Calculations on the Hf(i) defect in c-silicon (charge +1, spin 3/2, about Td symmetry, nucleus: Si with 4 Si at 2.35 to 2.36 Å, 6.1 Å from the atom with the most spin, mean of 24 alike) with r2SCAN on HSE06 geometries yield a site spin magnetisation (Voronoi-cell integration) of 0.012 electrons.